Sb<sub>4</sub>B<sub>3</sub>N<sub>3</sub>Te<sub>3</sub> (P3)
functional: rev-vdW-DF2
energy of formation: -0.64 eV per atom

ZnBe<sub>2</sub>N<sub>2</sub> (R-3m)
functional: r²SCAN
energy of formation: -0.71 eV per atom